DFT results

Task: estimate the PET-OMat-S (machine-learned potential) result for Cd4RbP3 in R-3m.
Answer: mean atomic volume 26.1 Å^3/atom

Task: estimate the DFT-PBE result for Ga5AlN5As in Cm.
Answer: mean atomic volume 13.3 Å^3/atom